- SiGe (F-43m) at a substitutional Zn doping level of 3.7×10²⁰ cm⁻³ (Si-site dopant fraction x = 1.56%), non-SOC calculation, ordered alloy host at its undoped r2SCAN lattice constants, periodic neutral impurity array: TASK on r²SCAN geometries (remark: not checked against measurements) number of free holes per dopant 2
- heavily Cd-doped γ-InSe (R3m), [Cd] = 1.1×10²¹ cm⁻³ (6.25% of In sites), bulk layered crystal, periodic neutral dopants, site beside 3 Se and 1 In (lower half of its layer, along z), undoped r2SCAN+rVV10 lattice, site symmetry 3m, no SOC: r²SCAN on r²SCAN+rVV10 geometries (remark: not checked against measurements; another form is close in energy, and other methods may prefer it) number of free holes per dopant 1
- AlAs (F-43m) with Zn on 1.56% of the Al sites (3.4×10²⁰ cm⁻³), periodic array of neutral dopants, at the undoped r2SCAN lattice, no spin-orbit coupling: r²SCAN (remark: not checked against measurements) number of free holes per dopant 1
- InSb (F-43m) with C on 3.12% of the Sb sites (4.5×10²⁰ cm⁻³), periodic array of neutral dopants, at the undoped r2SCAN+rVV10 lattice, no spin-orbit coupling: TASK on r²SCAN geometries (remark: not checked against measurements) number of free holes per dopant 1
- InAlP2 (P-4m2) containing 1.4×10²¹ Cd atoms/cm³ in place of 12.5% of the Al atoms, non-SOC calculation, ordered alloy host at its undoped r2SCAN lattice constants, periodic neutral impurity array: LAK on r²SCAN geometries (remark: not checked against measurements) number of free holes per dopant 1
- GaAlAs2 (P-4m2) doped with zinc to 6.8×10²⁰ cm⁻³ (6.25% of the gallium sites), non-SOC calculation, ordered alloy host at its undoped r2SCAN lattice constants, periodic neutral impurity array: r²SCAN (remark: not checked against measurements) number of free holes per dopant 1
- InSb (F-43m) with Mg on 6.25% of the In sites (9.0×10²⁰ cm⁻³), periodic array of neutral dopants, at the undoped r2SCAN+rVV10 lattice, no spin-orbit coupling: r²SCAN (remark: not checked against measurements) number of free holes per dopant 1
- InP (F-43m) at a substitutional Hg doping level of 3.1×10²⁰ cm⁻³ (In-site dopant fraction x = 1.56%), neutral dopants in a periodic supercell, lattice constants fixed at the undoped r2SCAN+rVV10 values, without SOC: r²SCAN (remark: not checked against measurements) number of free holes per dopant 1